First-principles data

Calculations on the gas-phase reaction PtMe2(cod) → PtMe2 + cod (cod: 1,5-cyclooctadiene) with PBE0-D3(BJ) yield a shortest Pt-C distance to the leaving ligand in the reactant of 2.199 Å, a longest Pt-C distance to the leaving ligand in the reactant of 2.224 Å, a total Wiberg-Mayer bond order to the leaving ligand of 1.37, a Bader charge on the leaving ligand in the reactant of 0.09 e and an electronic dissociation energy to unrelaxed fragments of 324 kJ/mol.